Simulation summary

Compound, Case, Functional, Remark, Result
one sulfur atom introduced into the amorphous MoN structure, "in one cell, at the most stable site, with nearby atoms Mo 2.32, Mo 2.41, Mo 2.53, Mo 2.58, N 2.63, N 2.64 Å away", DFT-r2SCAN, "a most stable site has a host atom moved to another place, and a lower one may have been missed; a learned potential made the glass", ν_min of the three S modes (host fixed) 248 cm^-1; frequency of the second-lowest of the three sulfur vibrational modes with the host held fixed 339 cm^-1; ω_max of the three S vibrational modes in the frozen-host approximation 410 cm^-1
S at the transition state for diffusion into the stepped Rh(211) surface, "1.4 S atoms/nm², between its most stable site on the surface and that up to 2.15 Å deep", rev-vdW-DF2, "rough, as the saddle is mainly a motion of other atoms; the saddle leads to a state with a displaced host atom", lower frequency of the two S modes orthogonal to the reaction coordinate in a rigid host 252 cm^-1; higher frequency of the two S modes orthogonal to the reaction coordinate in a rigid host 406 cm^-1